yttrium zinc sulfide Y2ZnS4 (Pnma), point defect Y_i, in the growth environment that most promotes this defect by r2SCAN with HSE06 band edges (remark: further charges may be stable) → charge-state +3 formation energy (EF at the VB maximum) -4.53 eV, charge-state +2 formation energy (EF at the VB maximum) -2.43 eV, charge-state +1 formation energy (EF at the VB maximum) 0.15 eV
Cu4Mo5O17 (P-1), (001) surface, ending in Cu over O, half a plane of O and O by r²SCAN → direction-averaged surface stress (tensile positive) -0.6 N/m
Sc4C2As(100) slab (Cmcm), outermost layer Sc4C2As, subsurface Sc4C2As by r²SCAN → vacuum work function 2.8 eV
BaAgSF (P4/nmm), point defect Ag_Ba, in the growth environment that most promotes this defect by r2SCAN with HSE06 band edges → defect formation enthalpy with the Fermi energy at midgap 1.09 eV